First-principles data

## extra tungsten atom in porous organosilicate glass (SiCOH) with a 2:3 methyl-to-Si ratio, charge state +1, EF at midgap, averaged over the lowest-energy site of each cell
r2SCAN results
remark: not checked against measurements; the glass is a bond-switching model
E_sol (ref. bulk W): 5.73 eV
E_sol (ref. free W atom): -2.20 eV

## cubic boron arsenide [F-43m], Mo_B center, charge 0, 1 unpaired e⁻, defect conc. 1E20/cm³
r2SCAN + T-matrix and Boltzmann transport results
remark: this method missed its lab check; leaves out scattering by the defect's spin or reorientation; rough, as its electronic state depends on the k-points
relative lowering of the 300 K lattice thermal conductivity: 92 %
excess thermal resistivity at 300 K: 7.5 m K/kW

## hydroxylated Al2O3(0001) of the α phase, with 15.3 bridging OH groups per nm², reaction O-H* + O-AlH2(NEtMe2)* → (O)2AlH(NEtMe2)* + H2 (later ligand exchange; following O-H* + AlH3(NEtMe2) → O-AlH2(NEtMe2)* + H2; the grafted Al is bonded to one O and one OH of the surface), A_cell = 1.37 nm²
transition-state theory on RPBE//r2SCAN+rVV10 results
remark: r2SCAN+rVV10 missed its lab check on barriers
log₁₀(k/s⁻¹) for barrier crossing at 100 °C: 5.2
log₁₀(k/s⁻¹) for barrier crossing at 200 °C: 6.8
log₁₀(k/s⁻¹) for barrier crossing at 300 °C: 7.9
log₁₀(k/s⁻¹) for barrier crossing at 400 °C: 8.7

## oxygen interstitial near the heterointerface of an amorphous Al2O3 film on amorphous InGa3Zn2O8, 0.8 Å from interface 1 on the a-InGa3Zn2O8 side, q = +1: 1 O + 1 Zn neighbours, q = -2: 1 Al + 1 Ga + 1 Zn neighbours
HSE06 results
remark: one site in one model; this method missed its lab check; includes rebonding
vertical defect level above the valence band edge of amorphous InGa3Zn2O8, charge state +1 to 0: 3.62 eV
energy gained by relaxing the defect in charge state 0 from the geometry of charge state +1: 1.92 eV
mass-weighted structural difference between the equilibrium geometries in charge states +1 and 0: 9.2 amu^½ Å

## anatase (titanium dioxide), V_Ti center, total spin moment of 1 μB in the -3 charge state and 0 μB in the -4 charge state
r2SCAN results
remark: one charge is never the lowest (negative U); such values missed their lab check
effective phonon energy ħΩ in charge state -3, along the -3/-4 configuration coordinate: 39 meV
structural relaxation energy of the q = -4 state from the atomic positions of the q = -3 state: 1.29 eV
HR factor, q = -4, starting at the q = -3 geometry: 24
effective phonon energy ħΩ in charge state -4, along the -3/-4 configuration coordinate: 50 meV
emission linewidth at 0 K for electron capture by the -3 charge state: 0.65 eV

## scandium-doped, cation-deficient Zn0.67Mg0.33O, hexagonal BN-like polymorph with planarity enforced, 8.33% dopant and 4.17% compensating vacancies on cation sites, fully relaxed Zn26Mg16Sc4O48 supercell, one special quasi-random structure
PBEsol results
remark: not checked against measurements
relative energy (wurtzite phase = 0): 1.6 meV per formula unit

## amorphous 5:1:3 indium-gallium-zinc oxide, H atom (of a hydroxyl; nearest O at 0.992 and 1.78 Å; its O has In at 2.21 Å (which has 6 O), In at 2.24 Å (5 O), In at 2.37 Å (6 O)) at interstitial H (charge +1; as a hydroxyl; nearest metals Ga at 2.5 Å, In at 2.6 Å, In at 2.6 Å, In at 2.9 Å and In at 3.1 Å)
LAK on r2SCAN geometries results
remark: such values missed their lab check, which had only other elements; a learned potential made the glass
²H quadrupole coupling constant C_Q: 0.215 MHz
η (EFG): 0.05

## clean adatom-bearing Si(111)-2×2, band of the symmetric Ge-H stretch of GeH3 bonded to Si (2 modes per cell) at the reacting site after the step Ge2H6(g) → GeH3* + GeH3* (at an adatom and the nearest rest atom (bare Si and bare Si)), 1.5 nm² per periodic cell
r2SCAN+rVV10 results
remark: the product may have lower forms
harmonic vibrational frequency (intensity-weighted average): 2118 cm⁻¹
anharmonic frequency (Morse estimate): 2040 cm⁻¹
harmonic frequency ω of the deuterated analog (D for H): 1501 cm⁻¹

## product complex for the gas-phase ligand-exchange reaction W(CH3)6 + AlCl3 → W(CH3)5Cl + Al(CH3)Cl2, S = 0
PBE0-D3(BJ)//ωB97X-D3(BJ) results
remark: not checked against measurements
enthalpy relative to the separated reactants at 298 K: -111.2 kJ mol⁻¹

## amorphous Ga-Zn oxide (Ga:Zn = 1:2), O atom (of a hydroxyl; neighbours Ga at 1.92 Å (which has 4 O), Zn at 2.12 Å (4 O), Zn at 2.34 Å (5 O); H at 0.974 Å; 0.97 Å from the defect) at interstitial H (charge -1; as a hydroxyl; nearest metals Zn at 2.5 Å, Ga at 2.5 Å, Zn at 2.6 Å, Zn at 2.7 Å and Zn at 3.0 Å)
HSE06 ΔSCF on r2SCAN geometries results
remark: a learned potential made the glass; metals trap two of the electrons, and in HSE06 such forms are almost never as stable as charge +1; includes a lasting rearrangement of the glass; without the cell's charged background, about 0.2 eV higher per unit of positive charge
O 1s chemical shift in binding energy, referenced to the average of all O sites in the defect-free film: 1.56 eV

## SiCl4* → SiCl3* + Cl* on Si-terminated Mo3Si(110) with 5.9 Si/nm² preadsorbed, slab cell with a surface area of 1.35 nm²
harmonic transition-state theory on rev-vdW-DF2 results
remark: this method missed its lab check on clean surfaces' barriers
log10 k_fwd (s⁻¹) at 200 °C: 0.6
log10 k_fwd (s⁻¹) at 300 °C: 2.6
log10 k_fwd (s⁻¹) at 400 °C: 4.1
common logarithm of the rate constant of the back reaction in s⁻¹ per site, at 300 °C and unit coverages: 2.2
reactive sticking coefficient at 300 °C (log10): -9.8

## gaseous LaCl3(CO), name: carbonyltrichlorolanthanum
binary-encounter-Bethe (BEB) theory on G0W0 levels//ωB97X-D3(BJ) results
remark: not checked against measurements
Maxwellian electron-impact ionization rate coefficient at Te = 2 eV: 4.5e-16 m³/s
Maxwellian electron-impact ionization rate coefficient at Te = 3 eV: 4e-15 m³/s
Maxwellian electron-impact ionization rate coefficient at Te = 5 eV: 2.7e-14 m³/s
Maxwellian electron-impact ionization rate coefficient at Te = 10 eV: 1.4e-13 m³/s